DFT results

We ran PBE0-D3(BJ)/SMD//B3LYP-D4 on the aqueous cleavage of the Ga-O bond of Ga(OH)2(H2O)-OIn(OH)2(H2O) (a cluster model of an oxide of In, Ga, Zn or Sn, such as IGZO or ITO) by HF2⁻ (3 extra explicit H2O, [etchant] = 1 M, incoming ligand coordinates to the metal first) (remark: this method missed its lab check; includes the metal's uptake of water; the metal may hold too few waters; forms with a further bridge, which can be much lower, were left out) and found that its ΔG of the second intermediate vs. separated reactants (bond intact, new ligand other than H2O on the metal, 25 °C) is -51.4 kJ mol⁻¹ and its Gibbs energy ΔG of the post-reactive complex relative to the reactants at infinite separation (25 °C) is -39.7 kJ mol⁻¹.
When Si–As bond rupture of Si(OH)<sub>3</sub>–AsH<sub>2</sub>, a Si:As cluster model, by water-solvated HF<sub>2</sub>⁻ (extra explicit waters: 3, etchant: 1 M, mechanism: associative) is calculated with ωB97M-V/C-PCM//B3LYP-D4 (remark: this method missed its lab check), the ΔG of the second intermediate vs. separated reactants (bond broken, new group bound to the center, 25 °C) is -2.6 kJ mol⁻¹ and the free energy of the H-transfer transition state TS3 relative to the isolated reactants at 25 °C is 3.5 kJ mol⁻¹.
We ran ωB97M-V/SMD//B3LYP-D4 on breaking of the Si–O bond in the SiO<sub>2</sub> model compound Si(OH)<sub>3</sub>-OSiH<sub>3</sub> by HF combined with H<sub>3</sub>PO<sub>4</sub> under aqueous conditions (associative reaction path, 1 M etchant as a preformed complex, 3 added explicit waters) (remark: this method missed its lab check) and found that its second-intermediate free energy referenced to the free reactants (adduct, 25 °C) is 28.4 kJ mol⁻¹.
We ran LC-ωPBE-D3(BJ)/SMD//B3LYP-D4 on aqueous Ga-As scission with HCl as the etching species (GaCl<sub>2</sub>(H<sub>2</sub>O)-AsH<sub>2</sub> cluster for GaAs) (explicit solvation by 3 extra waters, 1 molar etchant in preassociated form, bond from metal to entering group formed first) (remark: this method missed its lab check; includes the metal's uptake of water; the metal may hold too few waters) and found that its ΔG of the second intermediate vs. separated reactants (bond intact, new ligand other than H2O on the metal, 25 °C) is -11.9 kJ mol⁻¹.